Tl2ScInS4 (P-3m1) by r2SCAN+rVV10 -> net moment 0.00 μB per atom
Li4In3AlGe4 (P-43m) by r2SCAN+rVV10 -> net moment 0.00 μB per atom
samarium rhodium sulfide SmRhS$_{3}$ (Pnma, #62) by HSE06+D3 (remark: 4f moments left out) -> net moment 0.00 μB per atom
VBO$_{4}$ (P3$_{1}$21, #152) by DFT (r2SCAN) -> net moment 0.00 μB per atom
(SF$_{3}$)(BF$_{4}$) (R3, #146) by r2SCAN+rVV10 -> net moment 0.00 μB per atom
Ni$_{3}$Mo$_{5}$Si$_{6}$N$_{12}$F$_{12}$ (Pm, #6) by r2SCAN+rVV10 (remark: the magnetic order is undecided) -> net moment 0.00 μB per atom
Na2HgSnS4 (I-4) by DFT (r2SCAN) -> net moment 0.00 μB per atom
Cu$_{3}$Cd$_{6}$In$_{3}$Sn$_{2}$S$_{14}$ (P1, #1) by r2SCAN+rVV10 -> net moment 0.00 μB per atom
Bi$_{2}$O$_{4}$F (C2/c, #15) by r2SCAN+rVV10 -> net moment 0.00 μB per atom
magnesium tungsten oxide Mg$_{2}$WO$_{5}$ (Cmcm, #63) by HSEsol -> net moment 0.00 μB per atom
barium palladium silicide Ba$_{3}$PdSi$_{5}$ (P$\bar{6}$2m, #189) by r2SCAN+rVV10 -> net moment 0.00 μB per atom
In2Si2O7 (C2/m) by DFT (r2SCAN) -> net moment 0.00 μB per atom
CdGaAsTe (R3m, #160) by hybrid DFT (HSE06) -> net moment 0.00 μB per atom
Be3Al9C3N7 (R3m) by r2SCAN+rVV10 -> net moment 0.00 μB per atom
MgZn2Se3 (Cc) by DFT (r2SCAN) -> net moment 0.00 μB per atom
In6Sn5 (I4/mmm) by DFT (PBEsol) -> net moment 0.00 μB per atom
Ba$_{2}$Fe$_{4}$OS$_{5}$ (Pmc2$_{1}$, #26) by DFT (r2SCAN) -> net moment 0.00 μB per atom
gallium nitride GaN (P6cc, #184) by DFT (r2SCAN) -> net moment 0.00 μB per atom
Ni$_{3}$In$_{2}$S$_{2}$ shandite by DFT (r2SCAN) -> net moment 0.00 μB per atom
intermetallic Ba$_{2}$AuSn$_{16}$ (Fd$\bar{3}$m, #227) by DFT (r2SCAN) -> net moment 0.00 μB per atom
yttrium nickel phosphide YNi$_{4}$P$_{2}$ (P4$_{2}$/mnm, #136) by DFT (r2SCAN) -> net moment 0.00 μB per atom
intermetallic DyMg$_{2}$Rh$_{3}$ (P4/mmm, #123) by DFT (r2SCAN) (remark: 4f moments left out) -> net moment 0.00 μB per atom
cobalt iridium oxide Co$_{3}$IrO$_{6}$ (R3, #146) by DFT (r2SCAN) -> net moment 0.00 μB per atom
ScHf$_{2}$B$_{2}$N$_{2}$ (R$\bar{3}$m, #166) by optB86b-vdW -> net moment 0.00 μB per atom
Ga$_{2}$GeB$_{2}$O$_{8}$ (P2$_{1}$/c, #14) by DFT (r2SCAN) -> net moment 0.00 μB per atom
calcium phosphide CaP$_{4}$ (P4$_{1}$2$_{1}$2, #92) by r2SCAN+rVV10 -> net moment 0.00 μB per atom
rubidium rhodium sulfide RbRhS$_{2}$ (R$\bar{3}$m, #166) by r2SCAN+rVV10 -> net moment 0.00 μB per atom
Cu$_{2}$HgGeTeS$_{3}$ (Cm, #8) by r2SCAN+rVV10 -> net moment 0.00 μB per atom
aluminum chromium oxide Al$_{2}$CrO$_{6}$ (P4$_{2}$/mnm, #136) by DFT (r2SCAN) -> net moment 0.00 μB per atom
actinium titanium oxide AcTiO$_{3}$ (Pm$\bar{3}$m, #221) by DFT (r2SCAN) -> net moment 0.00 μB per atom
PF$_{3}$ (P2$_{1}$3, #198) by optB86b-vdW -> net moment 0.00 μB per atom
Ra$_{3}$TeO$_{6}$ (P2$_{1}$/c, #14) by DFT (r2SCAN) -> net moment 0.00 μB per atom